Calculated properties

According to r²SCAN, Cl migration by the interstitial mechanism in TiSi2 (space group Fddd) (at rest Cl takes a site of Si and pushes that atom out, with a the shortest axis and c the longest, at the highest saddle for diffusion within the (010) plane, Cl next to 6 Si and 2 Ti, host Si displaced off the lattice sites) has a Cl Bader charge of -1.05 e and a QTAIM atomic basin volume of Cl of 15.9 Å^3.
According to r2SCAN on r2SCAN+rVV10 geometries, a Cl atom (bonded to Si, and to Ru of the surface) of intact adsorbed SiCl2 on Ru(0001) with a quarter monolayer of atomic oxygen adsorbed at hcp hollows in a (2×2) arrangement (0.99 nm⁻² coverage) (remark: a bond of the surface opens) has an atoms-in-molecules (AIM) charge on Cl in the ground state of -0.65 e, a final-state partial charge on Cl from Bader analysis, including the charge of the core hole of -0.06 e and a Bader electron gain ΔN of the adsorbate in response to core ionization (overestimates the transferred charge) of 0.62.
According to r2SCAN on r2SCAN+rVV10 geometries, a Cl atom (bonded to 3 Ir of the surface) of reacted SnCl4 (split into Cl3Sn (on Ir) and Cl (on Ir)) on bare Ir(111) (coverage 0.98 per nm²) (remark: other products may be lower) has an atoms-in-molecules (AIM) charge on Cl in the ground state of -0.36 e, a final-state partial charge on Cl from Bader analysis, including the charge of the core hole of 0.01 e and a Bader electron gain ΔN of the adsorbate in response to core ionization (overestimates the transferred charge) of 0.69.
According to r2SCAN on r2SCAN+rVV10 geometries, a Cl atom (in Cl3Zr; bonded to Zr; one of 3 alike) of reacted ZrCl4 (split into Cl3Zr (on O) and Cl (on Si)) on amorphous SiO2 with 4.1 Si-CH3 groups/nm² (0.69 nm⁻² coverage) (remark: one small patch, and a learned potential made the glass; other products may be lower) has an atoms-in-molecules (AIM) charge on Cl in the ground state of -0.62 e, a final-state partial charge on Cl from Bader analysis, including the charge of the core hole of 0.09 e and a Bader electron gain ΔN of the adsorbate in response to core ionization (overestimates the transferred charge) of 0.15.
According to r2SCAN on r2SCAN+rVV10 geometries, a Cl atom (bonded to Ti of the surface) of reacted SiH2Cl2 (split into ClH2Si (on Ti) and Cl (on Ti)) on bare TiN(100) (coverage 0.86 per nm²) (remark: other products may be lower) has an atoms-in-molecules (AIM) charge on Cl in the ground state of -0.69 e, a final-state partial charge on Cl from Bader analysis, including the charge of the core hole of -0.01 e and a Bader electron gain ΔN of the adsorbate in response to core ionization (overestimates the transferred charge) of 0.42.
According to r2SCAN on r2SCAN+rVV10 geometries, a Cl atom (in Cl3Hf; bonded to Hf, and to Al of the surface; Cl-Hf 2.67 Å, Cl-surface Al 2.30 Å) of the adsorbed product of the step HfCl4 → HfCl3* + Cl* on clean α-Al2O3(0001) slab (0.73 nm⁻² coverage) (remark: the product may have lower forms) has an atoms-in-molecules (AIM) charge on Cl in the ground state of -0.75 e, a final-state partial charge on Cl from Bader analysis, including the charge of the core hole of 0.01 e and a Bader electron gain ΔN of the adsorbate in response to core ionization (overestimates the transferred charge) of 0.21.
At the r2SCAN on r2SCAN+rVV10 geometries level, a Cl atom (bonded to Al; accepting an H bond from O; one of 3 alike) of intact adsorbed AlCl3 on hydroxyl-covered MgO(111) bearing 13.1 bridge-bonded OH per nm² (1.09 nm⁻² coverage) shows an atoms-in-molecules (AIM) charge on Cl in the ground state of -0.81 e, a final-state partial charge on Cl from Bader analysis, including the charge of the core hole of 0.00 e and a Bader electron gain ΔN of the adsorbate in response to core ionization (overestimates the transferred charge) of 0.14.
At the r2SCAN on r2SCAN+rVV10 geometries level, a Cl atom (in Cl3Hf; bonded to Hf; one of 3 alike) of the adsorbed product of the step O-H* + HfCl4 → O-HfCl3* + HCl on Si(111) with a full monolayer of OH in on-top sites (0.87 nm⁻² coverage) (remark: an idealized termination; the product may have lower forms) shows an atoms-in-molecules (AIM) charge on Cl in the ground state of -0.61 e, a final-state partial charge on Cl from Bader analysis, including the charge of the core hole of 0.10 e, a Bader electron gain ΔN of the adsorbate in response to core ionization (overestimates the transferred charge) of 0.19 and a max–min spread in initial-state Cl 2p3/2 chemical shifts among like atoms of 0.26 eV.
At the r2SCAN on r2SCAN+rVV10 geometries level, a Cl atom (bonded to Nb, and to Ru of the surface; one of 4 alike) of intact adsorbed NbCl5 on bare RuAl(110) (coverage 1.00 per nm²) (remark: at best metastable, as a reacted form is lower) shows an atoms-in-molecules (AIM) charge on Cl in the ground state of -0.52 e, a final-state partial charge on Cl from Bader analysis, including the charge of the core hole of -0.03 e and a Bader electron gain ΔN of the adsorbate in response to core ionization (overestimates the transferred charge) of 0.71.
At the r2SCAN on r2SCAN+rVV10 geometries level, a Cl atom (bonded to Al, and to Si of the surface) of intact adsorbed AlMe2Cl on clean (010)-oriented NiSi surface (Pnma convention, b shorter than a and c) (0.89 nm⁻² coverage) (remark: the thin slab distorts; the surface is metastable, as it has a lower form; at best metastable, as a reacted form is lower) shows an atoms-in-molecules (AIM) charge on Cl in the ground state of -0.81 e, a final-state partial charge on Cl from Bader analysis, including the charge of the core hole of -0.13 e and a Bader electron gain ΔN of the adsorbate in response to core ionization (overestimates the transferred charge) of 0.41.
According to r2SCAN on r2SCAN+rVV10 geometries, a Cl atom (bonded to 2 Ni and Al of the surface) of reacted ClF3 (split into Cl (on Al and Ni) and 3 × F (on Al)) on bare NiAl(110) surface (1.08 nm⁻² coverage) (remark: other products may be lower) has an atoms-in-molecules (AIM) charge on Cl in the ground state of -0.66 e, a final-state partial charge on Cl from Bader analysis, including the charge of the core hole of -0.10 e and a Bader electron gain ΔN of the adsorbate in response to core ionization (overestimates the transferred charge) of 0.47.
According to r2SCAN on r2SCAN+rVV10 geometries, a Cl atom (bonded to Mo, and to Al of the surface; one of 2 alike) of intact adsorbed MoO2Cl2 on pristine aluminum (111) substrate (0.91 nm⁻² coverage) (remark: partly dissociated, with a bond stretched by over 18%; at best metastable, as a reacted form is lower) has an atoms-in-molecules (AIM) charge on Cl in the ground state of -0.78 e, a final-state partial charge on Cl from Bader analysis, including the charge of the core hole of -0.12 e, a Bader electron gain ΔN of the adsorbate in response to core ionization (overestimates the transferred charge) of 0.52 and a max–min spread in initial-state Cl 2p3/2 chemical shifts among like atoms of 0.09 eV.